Simulation summary

Q: What does ensemble Monte Carlo (on r2SCAN's valleys corrected by HSE06) give for GaCd₂AsS₂ (Cmc2₁) (bands: hse06, direction: fastest, kelvin: 300, field: 100, length: 50)?
A: The maximum drift velocity of electrons is 2.05 10⁷ cm/s, the field at which electrons reach 90% of their maximum velocity is 20 kV/cm, the field at the electrons' peak velocity is 26 kV/cm, the fall of the electrons' velocity between the field of its maximum and twice that field is 34 %, the drift velocity of electrons at 100 kV/cm is 0.88 10⁷ cm/s and the mean energy of electrons at 100 kV/cm is 0.910 eV.

Task: estimate the ensemble Monte Carlo (on r2SCAN's valleys corrected by HSE06, with an input set by hand) result for Li₂GeSe₃ (Imm2) (bands: hse06, direction: fastest, kelvin: 300, field: 100, length: 50, deformation: 0.5) (remark: with an input chosen by hand, with couplings borrowed from higher states, still rising where the simulation ends).
Answer: maximum drift velocity of electrons 1.67 10⁷ cm/s